First-principles data

Formula, Symmetry, System, Functional, Result
CaPd2PAs, I4mm, -, r2SCAN, E_form -0.86 eV atom⁻¹
SnGe6C, P3m1, -, MACE-MPA-0 (machine-learned potential), atomic volume 22.0 A^3/atom
Mg4Ta2O9, P6_3/m, -, SevenNet-l3i5 (machine-learned potential), "elastic stiffness coefficient c44 43.93 GPa; Poisson's ratio ν_H in the Hill approximation 0.287; longitudinal wave velocity of the polycrystalline aggregate 5.837 km/s; speed of sound (shear waves, polycrystal) 3.189 km/s; elastic-constant Debye temperature T_D 469.7 K"
YAgSeS, P3m1, -, r2SCAN, E_form -1.50 eV atom⁻¹
In4As2NP, Cm, P = 2 GPa, r2SCAN, longest center-to-vertex distance in the In coordination polyhedron 2.548 Å; relative volume change -2.694 %
HfZrPtS6, P3m1, +0.75% equibiaxial strain in (0001), HSE06+D3(BJ), calculated minimum vertical band gap 1.789 eV; energy relative to the unstrained structure 1.434 meV atom⁻¹; mean in-plane stress (negative in compression) 1.518 GPa
RbCu2AgTeSe, Cm, -, PBEsol, E_form -0.29 eV atom⁻¹
MgHfAsP, P2/m, -, PBEsol, E_form -0.84 eV atom⁻¹